PbSnSSe in No. 25 by rVV10 -> atomic volume 27.6 Å^3/atom
SnCu2SbBi2 in No. 8, keeping the SnAu2SbBi2 lattice by GGA-PBEsol -> nearest-neighbor distance averaged over all atoms 2.808 Å, average Cu-site bond length (first coordination sphere) 2.933 Å
Tl2CrF6 in No. 164 by DFT-LDA -> magnetic moment per atom 0.22 μB/atom
InB3N2P2 in Pmm2, +3% biaxial strain in the (010) plane, other dimensions held by r2SCAN+rVV10 -> threshold energy for strong absorption (10 per micrometer) 1.074 eV, optical reflectance for 589 nm light 32.84 %, real part of the complex refractive index at 589 nm 2.998, extinction coefficient k at 589 nm 1.368, real part of the complex refractive index at 193 nm 2.697, extinction coefficient k at 193 nm 0.690
SrYAgSe3 in Cmcm, +1.5% biaxial strain in the (100) plane by GGA-PBEsol -> atomic volume 25.2 Å^3/atom
Rb4ZnCdGeSn in No. 8 by r2SCANh -> theoretical E_g^dir 1.032 eV
Na3VTe4 in No. 215 by PET-OMAD-S (machine-learned potential) -> G_H 1.42 GPa, Young's modulus E in the Hill approximation 3.96 GPa, elastic stiffness constant C11 13.50 GPa, elastic stiffness constant C12 2.89 GPa, elastic stiffness constant C44 0.32 GPa, Poisson's ratio (Hill) 0.397
LiScSeTe in No. 160 by r²SCAN -> heat of formation -1.35 eV atom⁻¹
TiCu2Al in No. 194 by HSE -> mean density of states in a window of roughly ±0.2 eV centred on E_F 0.249 states/eV per atom
TaSiC2 in No. 115, keeping the TiSiC2 lattice by GGA-PBEsol -> mean density of states in a window of roughly ±0.2 eV centred on E_F 0.509 states/eV per atom, average Fermi velocity 4.226 10⁵ m/s
Sc5Bi4S in I4/mmm, on the lattice of Sc5Sb4S by HSE -> mean density of states in a window of roughly ±0.2 eV centred on E_F 0.207 states/eV per atom
Nb6GaCo in No. 200 by r²SCAN -> magnetic moment per atom 0.17 μB/atom
ordered MgTe0.2Se0.8 in No. 71, +1% equibiaxial strain in (100) by GW (G0W0 from r2SCAN) -> theoretical E_g^dir 1.994 eV
Sn5SSe8Te in P3m1 by r2SCAN+D3(BJ) -> mass density 5.780 g/cm³, nearest-neighbor distance averaged over all atoms 2.715 Å, lattice parameter along the a axis 3.832 Å, length of lattice vector c 31.29 Å, ⟨d_NN⟩ (Sn site, 6-fold coordination) 2.724 Å
C20H8S2 in No. 14, under an applied pressure of 6 GPa by r2SCAN+D3(BJ) -> effective mass of electrons 2.30 m_0
MnRh5Cu2 in No. 139 by GGA-PBEsol -> bulk modulus B_0 234 GPa
Zr3Au2In in No. 123 by DFT-LDA -> atomic volume 19.2 Å^3/atom
Ba2TiNbO6 in No. 123, shear strain of +3.38% between the [100] and [001] directions by AM05 -> mean density of states in a window of roughly ±0.2 eV centred on E_F 0.202 states/eV per atom, strain energy 4.925 meV per atom, stress in shear 3.568 GPa
MgHg3S2Se2 in No. 42 by HSE -> heat of formation -0.55 eV atom⁻¹
CuInSTe in No. 160 by rSCAN (remark: doubtful) -> average Fermi velocity 3.573 10⁵ m/s
La2Cu2S5 in P42/m by DFT-LDA (remark: doubtful: it includes the strain energy of another functional's geometry) -> heat of formation -1.31 eV atom⁻¹
Cd5ZnSTe5 in No. 25 by GLLB-SC -> effective mass of electrons 0.09 m_0
Hg2SnS2Te in No. 139 by GGA-PBEsol -> atomic volume 24.1 Å^3/atom
TaW3S8 in No. 187 by r2SCAN+rVV10 -> theoretical band gap 0.00 eV
MgZr2ScRu2 in No. 107 by v2-sregTM -> mean density of states in a window of roughly ±0.4 eV centred on E_F 0.627 states/eV per atom
Pb5STe2Se2 in No. 44, under uniaxial strain of +1% in the [010] direction by r²SCAN -> theoretical E_g^dir 0.710 eV
ordered AlP0.2Sb0.8 in No. 160 by DFT-LDA (remark: doubtful: the gap is so narrow that the bands may be inverted) -> effective mass of electrons 0.14 m_0
NbCo2Pb in No. 225 by GGA-PBEsol -> mean density of states in a window of roughly ±0.2 eV centred on E_F 1.274 states/eV per atom, average Fermi velocity 1.514 10⁵ m/s, spin polarization P close to the Fermi level -64.56 %, highest spin magnetic moment among all atomic sites 0.781 μB
Hf2TlC MAX phase, uniaxial ε_[0001] = +3%, ε_⊥ = 0 by GGA-PBEsol -> mean density of states in a window of roughly ±0.2 eV centred on E_F 0.242 states/eV per atom, strain energy 10.26 meV per atom, uniaxial stress (tension positive) 6.837 GPa
In2SnSe in Amm2 by HSE (remark: doubtful: it includes the strain energy of another functional's geometry) -> relative energy vs. I-42d ordering 64.83 meV per atom
Hf4Ru3Co in No. 47 by GGA-PBEsol -> mass density 13.86 g/cm³, nearest-neighbor distance averaged over all atoms 2.737 Å, lattice parameter along the a axis 3.186 Å, lattice parameter b 4.502 Å, length of lattice vector c 8.988 Å, ⟨d_NN⟩ (Ru site, 8-fold coordination) 2.762 Å
IrCoZn6 in Pmm2 by GGA-PBEsol -> atomic volume 12.9 Å^3/atom